[scalar-relativistic r2SCAN] gallium–niobium neutral-atom pair in isolation, lowest electronic state obtained, classical binary collision, repulsive part of the potential only, gallium on niobium at rest, incident energy in the lab frame (remark: not checked against measurements): nuclear stopping power per unit atomic number density at 175 eV = 364 eV Å², nuclear stopping power per unit atomic number density at 525 eV = 674 eV Å², nuclear stopping power per unit atomic number density at 1750 eV = 1220 eV Å², nuclear stopping power per unit atomic number density at 5251 eV = 1980 eV Å²
[RPBE on rescaled r2SCAN geometries] AlTi2C in P63/mmc, H bound to the C vacancy, H coordination: 6 Ti, incl. E_f(V_C) vs. elemental C, H source: H2 gas (remark: not checked against measurements): heat of solution without zero-point correction = 2.48 eV, dissolution energy with r2SCAN zero-point correction = 2.50 eV